At the r2SCAN meta-GGA level, Hf3VRh4 intermetallic (I4/mmm, #139) shows a near-Fermi-level density of states (DOS, window half-width ≈ 0.2 eV) of 0.793 states/eV per atom, a spin polarisation in the vicinity of the Fermi level of 45.06 % and a highest spin magnetic moment among all atomic sites of 2.377 Bohr magnetons.